Computed values

Compound	Case	Theory	Remark	Result
an O vacancy with added 2 H near the interface of amorphous ZrO2 on amorphous SiO2	1.2 Å into the amorphous ZrO2 from interface 1	HISS	one site in one model; the same calculation in HSE06 missed its lab check	thermodynamic charge-state transition energy (+2/0) measured from the valence band top of amorphous ZrO<sub>2</sub> 4.02 eV
an O vacancy with added 2 H near the interface of amorphous ZrO2 on amorphous Al2O3	0.1 Å into the amorphous Al2O3 from interface 1	TASK	one site in one model; a metastable level in HSE06; a nearby site is lower; a lower state of another sort isn't counted; the same calculation in HSE06 missed its lab check	thermodynamic charge-state transition energy (+2/+1) measured from the valence band top of amorphous ZrO<sub>2</sub> 3.53 eV